Simulation summary

With PBEsol, we obtain for the neutral V_Ga defect in GaAl₅ [No. 164] (24 atoms/cell) a density of states within about 0.4 eV of the Fermi energy of 0.407 states/eV per atom.
With PBEsol, we obtain for Ta2MoCo9 [P4/mmm] a density of states within about 0.4 eV of the Fermi energy of 0.962 states/eV per atom.
Calculations on a neutral Zr vacancy (14-fold site) in Zr4O [Pm-3m] (40-atom cell) with PBEsol yield a density of states within about 0.4 eV of the Fermi energy of 0.837 states/eV per atom.
Calculations on the neutral Oᵢ defect in Y₄ScP₅ [No. 87] (30 atoms/cell) with r2SCAN yield a density of states within about 0.4 eV of the Fermi energy of 0.081 states/eV per atom.
With HSE06+D3(BJ), we obtain for NbW3Se7Te [P3m1] a density of states within about 0.4 eV of the Fermi energy of 0.208 states/eV per atom.
Calculations on Ta₂W₃S₁₀ [No. 1] with EV93 yield a density of states within about 0.4 eV of the Fermi energy of 0.315 states/eV per atom.
Calculations on CaCu3Se3 [R-3] with r2SCAN+rVV10 yield a density of states within about 0.4 eV of the Fermi energy of 0.620 states/eV per atom.
With r2SCAN+D3(BJ), we obtain for Sn₂S₂TeSe [No. 26] a density of states within about 0.4 eV of the Fermi energy of 0.115 states/eV per atom and an E_mix (ref. SnSSe and SnSTe, both Pmc21) of 12.81 meV per atom.
Calculations on the neutral Ge_Sn defect (next to 1 Ge and 3 Sn) in Sn₃GeSi₂ [No. 8] (36 atoms/cell) with r2SCAN yield a density of states within about 0.4 eV of the Fermi energy of 0.053 states/eV per atom.
With r2SCAN, we obtain for Mn2CoB2 [Cmmm] a density of states within about 0.4 eV of the Fermi energy of 0.352 states/eV per atom, a DOS spin polarization near E_F of 33.53 % and a largest atomic spin magnetic moment of 2.806 μ_B.
With r2SCAN, we obtain for the neutral V_Nb defect in TiNb₂Sb [No. 131] (32 atoms/cell) a density of states within about 0.4 eV of the Fermi energy of 0.962 states/eV per atom.
Calculations on the neutral Ti_W defect in TiNbWAl [No. 216] (32 atoms/cell) with r2SCAN-L yield a density of states within about 0.4 eV of the Fermi energy of 0.695 states/eV per atom.
With r2SCAN, we obtain for a neutral V vacancy in Ta2VN3 [P-6m2] (24-atom cell) a density of states within about 0.4 eV of the Fermi energy of 0.312 states/eV per atom, a DOS spin polarization near E_F of 42.82 %, a net spin magnetisation per cell of 1.609 μ_B and a largest atomic spin magnetic moment of 0.634 μ_B.
Calculations on CaScPt₂Al [No. 119] with HSE03 yield a density of states within about 0.4 eV of the Fermi energy of 0.455 states/eV per atom.
With HSE06, we obtain for the neutral Bᵢ defect in CaB₂NbO₆ [No. 148] (40 atoms/cell) a density of states within about 0.4 eV of the Fermi energy of 0.222 states/eV per atom.
Calculations on TiV3Mo8 [P-4m2] with PBEsol yield a density of states within about 0.4 eV of the Fermi energy of 1.164 states/eV per atom, a DOS spin polarization near E_F of 9.49 % and a largest atomic spin magnetic moment of 0.572 μ_B.
With r2SCAN, we obtain for the neutral V_Ni defect in Mo₂CoNi [No. 139] (32 atoms/cell) a density of states within about 0.4 eV of the Fermi energy of 0.715 states/eV per atom, a DOS spin polarization near E_F of 19.17 %, a net spin magnetisation per cell of 8.902 μ_B and a largest atomic spin magnetic moment of 1.407 μ_B.
Calculations on the Al_Si defect in LaIrSiN [No. 129] (1 out of 8) with PBEsol yield a density of states within about 0.4 eV of the Fermi energy of 0.351 states/eV per atom.
Calculations on the neutral V_La defect in La₂AgBi [No. 123] (32 atoms/cell) with HSEsol yield a density of states within about 0.4 eV of the Fermi energy of 0.686 states/eV per atom.
Calculations on the neutral V_C defect in Ti₂GaC [No. 166] (28 atoms/cell) with r2SCAN yield a density of states within about 0.4 eV of the Fermi energy of 0.484 states/eV per atom.
Calculations on the neutral V_Y defect in Y₃PdNiCuAl₃ [No. 143] (27 atoms/cell) with PBEsol yield a density of states within about 0.4 eV of the Fermi energy of 0.700 states/eV per atom.
Calculations on a neutral Y vacancy in Mg3Y3RhCuZn [P3] (27-atom cell) with HSE06 yield a density of states within about 0.4 eV of the Fermi energy of 0.618 states/eV per atom.
Calculations on the neutral Te_Sn defect in CdSn₂Te₃ [No. 139] (30 atoms/cell) with PBEsol yield a density of states within about 0.4 eV of the Fermi energy of 0.287 states/eV per atom.
With MS-B86bl, we obtain for a neutral Sc vacancy (next to 1 P and 4 S) in Sc8P3S4 [C2/m] (30-atom cell) a density of states within about 0.4 eV of the Fermi energy of 0.373 states/eV per atom.
With HSE06, we obtain for the neutral Hf_In defect in HfPd₂In [No. 123] (32 atoms/cell) a density of states within about 0.4 eV of the Fermi energy of 0.352 states/eV per atom.
With PBEsol, we obtain for TiRh₃ [No. 194] a density of states within about 0.4 eV of the Fermi energy of 0.872 states/eV per atom.
Calculations on the neutral V_Y defect (site 2 of 2) in Y₃Ni₇Ge₄ [No. 12] (28 atoms/cell) with r2SCAN-L yield a density of states within about 0.4 eV of the Fermi energy of 0.696 states/eV per atom.
Calculations on a neutral C vacancy (next to 3 Hf and 3 Zr) in HfZr2C2N [P3m1] (24-atom cell) with PBEsol yield a density of states within about 0.4 eV of the Fermi energy of 0.237 states/eV per atom.
Calculations on Ti2Pt2Cu2InAl [P-4m2] with r2SCAN+SOC yield a density of states within about 0.4 eV of the Fermi energy of 0.409 states/eV per atom.
Calculations on Pd5HgAs [P4/mmm] with PBEsol yield a density of states within about 0.4 eV of the Fermi energy of 0.438 states/eV per atom.
Calculations on the neutral Au_Sc defect in Sc₂AuAl₃ [No. 166] (24 atoms/cell) with PBEsol yield a density of states within about 0.4 eV of the Fermi energy of 0.647 states/eV per atom.
With r2SCAN, we obtain for the neutral Ruᵢ defect in Y₂RuIn₃ [No. 194] (36 atoms/cell) a density of states within about 0.4 eV of the Fermi energy of 0.525 states/eV per atom.